Calculated properties

optB88-vdW run on LuGaAl2O6 in C2/m (remark: doubtful) finished: hole effective mass (harmonic mean over directions) = 2.027 m₀
PBE+D4 run on SeZn in R3m, no. 160 finished: hole effective mass (harmonic mean over directions) = 0.244 m₀; vs measured: SeZn (zincblende, F-43m): hole mass = 0.6 m_e
PBEsol run on BiO3Sc in P3m1, no. 156 finished: hole effective mass (harmonic mean over directions) = 0.426 m₀
PBE run on BiLi2NbO6 in R-3, no. 148, biaxial ε∥ = +1.5%, (0001) plane finished: hole effective mass (harmonic mean over directions) = 2.341 m₀, strain-induced change in total energy = 2.797 meV per atom, avg. in-plane stress (+ = tension) = 2.806 GPa
PBEsol run on K2O6PTa in Fm-3m, no. 225 (remark: doubtful) finished: hole effective mass (harmonic mean over directions) = 1.294 m₀
LDA run on O8Ti3Zr in P-4m2, no. 115 (remark: doubtful) finished: hole effective mass (harmonic mean over directions) = 1.868 m₀
rev-vdW-DF2 run on MoSSe3W in P3m1, no. 156, uniaxial strain ∥ [0001]: -3% finished: hole effective mass (harmonic mean over directions) = 0.775 m₀, strain-induced change in total energy = 3.653 meV per atom, uniaxial stress (tension positive) = -1.968 GPa
r2SCAN run on Y4O3S3 in P2/m (remark: doubtful) finished: hole effective mass (harmonic mean over directions) = 0.484 m₀
mBJ run on HfLaNO2 in Pmma, no. 51 finished: hole effective mass (harmonic mean over directions) = 0.822 m₀
PBEsol run on H2MgO5Te in C2/c, no. 15 finished: hole effective mass (harmonic mean over directions) = 2.682 m₀, modulus of rigidity (Hill average) = 24.13 GPa, modulus of elasticity (Hill average) = 60.57 GPa, VRH Poisson's ratio = 0.255, longitudinal sound speed in the polycrystalline material = 4.481 km s⁻¹
r2SCAN run on Al3As2P in Imm2, no. 44 finished: hole effective mass (harmonic mean over directions) = 0.301 m₀
PBEsol run on O6Si2Ti in C2, no. 5, uniaxial strain ∥ [010]: +1.6% finished: hole effective mass (harmonic mean over directions) = 2.696 m₀
PBE run on CO4Si in F-43m, no. 216 (remark: doubtful) finished: hole effective mass (harmonic mean over directions) = 1.458 m₀
SCAN run on Ba2O6ScTa in Pmm2, no. 25 (remark: doubtful) finished: hole effective mass (harmonic mean over directions) = 1.682 m₀
PBEsol run on α-quartz-type GaAsO4 in P3121, -2.4% uniaxial strain along [11-20] (remark: doubtful) finished: hole effective mass (harmonic mean over directions) = 5.162 m₀
r²SCAN+rVV10 run on HgPbS2 in R3m, no. 160 finished: hole effective mass (harmonic mean over directions) = 0.831 m₀